Simulation summary

- Sc3Au3Sb4 [I-43d], temperature: 300, bands: hse06, carriers: holes, doping: 19: AMSET without the carriers' screening of phonons (r2SCAN's bands fitted to HSE06's, with spin-orbit coupling) AMSET-predicted Seebeck coefficient α at n$_h$ = 10¹⁹ cm⁻³ and T = 300 K 496 μV/K, peak thermoelectric power factor (PF) for holes calculated with AMSET at 300 K 87.3 μW/(cm K²), maximum p-type power factor along the best axis at 300 K from AMSET 87.3 μW/(cm K²), best-to-worst-axis S²σ ratio at 300 K from AMSET, at the hole concentration that maximises the best-axis S²σ 1.0, peak p-type ZT at 300 K with an assumed lattice thermal conductivity 1.28
- α-arsenic telluride [C2/m], temperature: 300, bands: hse06, carriers: holes, doping: 19: AMSET without the carriers' screening of phonons (r2SCAN's bands fitted to HSE06's, with spin-orbit coupling) AMSET-predicted Seebeck coefficient α at n$_h$ = 10¹⁹ cm⁻³ and T = 300 K 217 μV/K, peak thermoelectric power factor (PF) for holes calculated with AMSET at 300 K 19.2 μW/(cm K²), maximum p-type power factor along the best axis at 300 K from AMSET 28.6 μW/(cm K²), best-to-worst-axis S²σ ratio at 300 K from AMSET, at the hole concentration that maximises the best-axis S²σ 9.2, peak p-type ZT at 300 K with an assumed lattice thermal conductivity 0.48
- Ag2CdSnTe4 [I-4], temperature: 300, bands: hse06, carriers: holes, doping: 19: AMSET without the carriers' screening of phonons (r2SCAN's bands fitted to HSE06's, with spin-orbit coupling) AMSET-predicted Seebeck coefficient α at n$_h$ = 10¹⁹ cm⁻³ and T = 300 K 259 μV/K, peak thermoelectric power factor (PF) for holes calculated with AMSET at 300 K 11.5 μW/(cm K²), maximum p-type power factor along the best axis at 300 K from AMSET 11.7 μW/(cm K²), best-to-worst-axis S²σ ratio at 300 K from AMSET, at the hole concentration that maximises the best-axis S²σ 1.1, peak p-type ZT at 300 K with an assumed lattice thermal conductivity 0.28
- 6H-gallium phosphide [P6$_3$mc], temperature: 300, bands: hse06, carriers: holes, doping: 19: AMSET (r2SCAN's bands fitted to HSE06's, with spin-orbit coupling) AMSET-predicted Seebeck coefficient α at n$_h$ = 10¹⁹ cm⁻³ and T = 300 K 286 μV/K, peak thermoelectric power factor (PF) for holes calculated with AMSET at 300 K 20.0 μW/(cm K²), maximum p-type power factor along the best axis at 300 K from AMSET 22.5 μW/(cm K²), best-to-worst-axis S²σ ratio at 300 K from AMSET, at the hole concentration that maximises the best-axis S²σ 1.5, peak p-type ZT at 300 K with an assumed lattice thermal conductivity 0.45
- Ag$_3$Au$_3$Nb$_2$Te$_8$ [R3m], temperature: 300, bands: hse06, carriers: holes, doping: 19: AMSET without the carriers' screening of phonons (r2SCAN's bands fitted to HSE06's, with spin-orbit coupling) AMSET-predicted Seebeck coefficient α at n$_h$ = 10¹⁹ cm⁻³ and T = 300 K 267 μV/K, peak thermoelectric power factor (PF) for holes calculated with AMSET at 300 K 15.6 μW/(cm K²), maximum p-type power factor along the best axis at 300 K from AMSET 15.7 μW/(cm K²), best-to-worst-axis S²σ ratio at 300 K from AMSET, at the hole concentration that maximises the best-axis S²σ 1.0, peak p-type ZT at 300 K with an assumed lattice thermal conductivity 0.37
- chalcopyrite zinc germanium nitride, temperature: 300, bands: hse06, carriers: holes, doping: 19: AMSET (r2SCAN's bands fitted to HSE06's, with spin-orbit coupling) AMSET-predicted Seebeck coefficient α at n$_h$ = 10¹⁹ cm⁻³ and T = 300 K 291 μV/K, peak thermoelectric power factor (PF) for holes calculated with AMSET at 300 K 22.3 μW/(cm K²), maximum p-type power factor along the best axis at 300 K from AMSET 22.7 μW/(cm K²), best-to-worst-axis S²σ ratio at 300 K from AMSET, at the hole concentration that maximises the best-axis S²σ 1.0, peak p-type ZT at 300 K with an assumed lattice thermal conductivity 0.34
- LiAgSn2Si3As6 [I222], temperature: 300, bands: hse06, carriers: holes, doping: 19: AMSET without the carriers' screening of phonons (r2SCAN's bands fitted to HSE06's, with spin-orbit coupling) AMSET-predicted Seebeck coefficient α at n$_h$ = 10¹⁹ cm⁻³ and T = 300 K 328 μV/K, peak thermoelectric power factor (PF) for holes calculated with AMSET at 300 K 18.2 μW/(cm K²), maximum p-type power factor along the best axis at 300 K from AMSET 26.1 μW/(cm K²), best-to-worst-axis S²σ ratio at 300 K from AMSET, at the hole concentration that maximises the best-axis S²σ 3.6, peak p-type ZT at 300 K with an assumed lattice thermal conductivity 0.45